Computed values

## clean nickel (111) surface, ordered monolayer of the thiol C11H24OS (R-SH → RS* + ½ H2, R = 11-hydroxyundecyl), coverage 5.5 molecules nm⁻², 2 per surface cell
rev-vdW-DF2 results
remark: this kind of calculation missed its lab check; such tilts were far too large
mean tilt of the tails from the surface normal: 22.5 degrees

## bare monoclinic HfO2(-111), ordered monolayer of the phosphonic acid C7H9O3P (R-PO(OH)2 → RPO3H* + H*, R = benzyl, H* on a surface anion), 4.58 molecules per nm², 2 per cell
rev-vdW-DF2 results
remark: this kind of calculation missed its lab check; such tilts were far too large; a proton has passed between the heads, so the equation gives their average form
mean tilt of the tails from the surface normal: 17.5 degrees

## 4H-SiC(0001) with one OH on every top-layer Si atom, ordered monolayer of the silanetriol C12H12O3Si (O-H* + R-Si(OH)3 → O-Si(OH)2R* + H2O, R = biphenyl-4-yl), coverage 4.07 molecules nm⁻², 2 per surface cell
rev-vdW-DF2 results
remark: this kind of calculation missed its lab check; on the hexagonally stacked one of this polytype's two terraces; such tilts were far too large; the silanes aren't cross-linked
mean tilt of the tails from the surface normal: 29.5 degrees

## clean platinum (111) surface, ordered monolayer of the sulfonic acid C4H10O3S (R-SO3H → RSO3* + ½ H2, R = butyl), coverage 4.28 molecules nm⁻², 2 per surface cell
rev-vdW-DF2 results
remark: this kind of calculation missed its lab check; such tilts were far too large; includes a rearrangement of the surface
mean tilt of the tails from the surface normal: 42 degrees